Calculated properties

tetragonal Y3Al2 (P42/mnm) by GGA-PBE → volume per atom 26 A^3/atom
trigonal WSi3C4 (P3m1) by GFN1-xTB (tight binding) (remark: without LO-TO splitting) → highest-frequency Γ mode without LO–TO splitting 755 cm⁻¹
monoclinic HfGeSi4O12 (C2) by GGA-PBEsol (remark: doubtful) → directionally averaged hole effective mass (harmonic mean) 2.485 m₀
orthorhombic YHfC4 (Pmmm), biaxially strained by +0.5% in the (001) plane by GGA-PBEsol → lattice parameter a 2.747 Å, lattice constant b 3.633 Å, c 6.111 Å, calculated density 8.590 g/cm^3, mean nearest-neighbour (NN) spacing 1.890 Å, smallest first-neighbour distance of yttrium 2.733 Å
SnSi4C5 (R3m), +3.6% biaxial strain in the (11-20) plane by PET-OMAD-S+D3(BJ) (machine-learned potential) → volume per atom 12 A^3/atom
orthorhombic TiSiO4 (Cmmm), biaxially strained by +1.5% in the (001) plane by GW (G0W0 from PBE) → calculated smallest direct gap 2.767 eV
rhombohedral Ni4AuCuSn2 (R-3m) by PET-OMat-S (machine-learned potential) → volume per atom 14 A^3/atom
NbSe2, 2D slab by GGA-PBE → formation energy from the elements -0.8 eV per atom